Compound; Space group; Method; Result
MgBeCd₄Se₂Te₄; C2; PBEsol+D3(BJ); hole mass (harmonic mean over directions) 0.217 m_e
InGa₂Al₂As₅; Cm; r²SCAN; hole mass (harmonic mean over directions) 0.194 m_e
CdPbSSe; R3m; r2SCAN+SOC; hole mass (harmonic mean over directions) 0.668 m_e
W₄SeS₃Te₄; Cm; rVV10; "hole mass (harmonic mean over directions) 1.245 m_e; shear modulus (Hill average) 23.83 GPa; Young's modulus (Hill average) 60.56 GPa; highest zone-centre vibration of the computed cell 364.2 cm⁻¹; energy of mixing from WSeTe and WSTe in the Pm structure 2.859 meV/atom; Poisson's ratio (Hill average) 0.271"
HgZn₃S₂Se₂; Pm; AM05; hole mass (harmonic mean over directions) 0.231 m_e
CsSc₂F₇; Cmmm; TASK; hole mass (harmonic mean over directions) 2.814 m_e
HgSnCl₆; R3̄; LDA; "hole mass (harmonic mean over directions) 1.409 m_e; shear modulus (Hill average) 12.79 GPa; Young's modulus (Hill average) 34.45 GPa; elastic constant C11 53.60 GPa; elastic constant C12 28.40 GPa"
Pb₃Zn₂Te₅; R3m; rVV10; hole mass (harmonic mean over directions) 0.500 m_e